Calculated properties

| Compound | Symmetry | System | Method | Remark | Surface energy [J/m2] |
|---|---|---|---|---|---|
| Ag2Cu3Al8(110) slab | Cmmm | 20.5 Å thick film | HSE06 | doubtful: it includes the strain energy of another functional's geometry | 1.1 |
| Ba2Rh(11-20) slab | P-3m1 | 11.1 Å thick film | LDA | - | 0.6 |
| CoNi4(10-11) slab | R-3m | 8.5 Å thick film | r2SCAN | - | 2.6 |
| Y2Pt2Bi(100) slab | P4/mbm | 3.9 Å thick film | r2SCAN+SOC | doubtful: it includes the strain energy of another functional's geometry | 1.2 |
| Y3Ge2Si2(001) slab | C2/m | 6.7 Å thick film | HSE06 | doubtful: it includes the strain energy of another functional's geometry | 1.0 |
| scheelite-type NaReO4(001) slab | - | 8.7 Å thick film | MACE-MPA-0 (machine-learned potential) | - | 0.2 |
| Li2SrGeS4(100) slab | I-42m | 16.3 Å thick film | SOGGA | doubtful: it includes the strain energy of another functional's geometry | 0.5 |
| RbAuS2(100) slab | Cmcm | 14.2 Å thick film | PET-OMAD-S (machine-learned potential) | - | 0.2 |